Computed values

[HSE06] AlScHf in P63/mmc: heat of formation = -0.2 eV/atom